Computed values

| Crystal | Theory | Result |
|---|---|---|
| gas-phase reaction Sn(CH3)3F + HF → Sn(CH3)2F2 + CH4 | ωB97X-D3(BJ) | Sn-F distance (new bond in the first product) 1.92 Å; Sn-F Mayer bond order (new bond in the first product) 0.80; Hirshfeld charge on the Sn in the first product 0.70 e; H-C distance (new bond in the second product) 1.10 Å; H-C Mayer bond order (new bond in the second product) 1.00 |
| gas-phase ligand-exchange reaction SnCl2 + SiF4 → SnClF + SiClF3 | ωB97X-D3(BJ) | Sn-F distance (new bond in the first product) 1.94 Å; Sn-F Mayer bond order (new bond in the first product) 0.84; Hirshfeld charge on the Sn in the first product 0.57 e; Si-Cl distance (new bond in the second product) 2.00 Å; Si-Cl Mayer bond order (new bond in the second product) 1.28; Hirshfeld charge on the Si in the second product 0.59 e |